DFT results

Task: estimate the r2SCAN meta-GGA result for Ti2MoSn intermetallic [Cmcm, orthorhombic].
Answer: elastic constant (C44) 59.4 GPa, elastic constant (C55) 88.2 GPa and elastic constant (C66) 90.6 GPa